Crystal	Theory	Remark	Result
decomposition of adsorbed SiHCl$_3$ to adsorbed SiHCl$_2$ and adsorbed Cl on the silicon-terminated (10-11) face of hexagonal MoSi$_2$	r2SCAN+rVV10//rev-vdW-DF2	the same calculation in rev-vdW-DF2 missed its lab check; the saddle is mainly another motion than the bond's breaking; further bonds break past the saddle	reaction barrier measured from the adsorbed reactant 0.36 eV; E$_{TS}$ − E(gas-phase reactant) -0.06 eV
dissociation of adsorbed SiCl$_3$CH$_3$ into SiCl$_2$CH$_3$* and Cl* on Si-terminated Mo$_3$Si(110)	rev-vdW-DF2	this method missed its lab check	reaction barrier measured from the adsorbed reactant 0.33 eV; E$_{TS}$ − E(gas-phase reactant) -0.15 eV
CHCHCHC* dissociation to CCHCHC* + H* at the (110) surface of molybdenum	rev-vdW-DF2	this method missed its lab check	reaction barrier measured from the adsorbed reactant 0.65 eV
surface reaction RhH(PF$_3$)$_2$_ads → RhH(PF$_3$)_ads + PF$_3$_ads over Rh(111)	rev-vdW-DF2	this method missed its lab check; a bond is so stretched that an adsorbate may be little more than its pieces; a ligand is bound by another atom than usual	reaction barrier measured from the adsorbed reactant 0.10 eV
CHNH(ads) → CH(ads) + NH(ads) on mixed-terminated (Co/Si) CoSi(100)	RPBE//rev-vdW-DF2	-	reaction barrier measured from the adsorbed reactant 1.41 eV
the reaction cyclo[CCCHCHCHCH]* → CCHCHCHCHC* on Ir(111)	optB88-vdW//rev-vdW-DF2	the same calculation in rev-vdW-DF2 missed its lab check	reaction barrier measured from the adsorbed reactant 1.08 eV
SiF$_3$N(CH$_3$)$_2$* → N(CH$_3$)$_2$* + SiF$_3$* on Si-terminated RhSi(011) (MnP-type, b < a < c)	r2SCAN+rVV10//rev-vdW-DF2	the same calculation in rev-vdW-DF2 missed its lab check	reaction barrier measured from the adsorbed reactant 0.20 eV; E$_{TS}$ − E(gas-phase reactant) -0.90 eV
SiCl$_2$N(C(CH$_3$)(NCH$_3$))(CH$_3$)_ad → SiClN(C(CH$_3$)(NCH$_3$))(CH$_3$)_ad + Cl_ad on CoSi$_2$(111) (Si termination)	optB88-vdW//rev-vdW-DF2	the same calculation in rev-vdW-DF2 missed its lab check	reaction barrier measured from the adsorbed reactant 0.63 eV